DFT results

[r2SCAN+U] tetragonal MgMnHfO4 in P4_122, no. 91: magnetic moment per atom = 0.00 μ_B/atom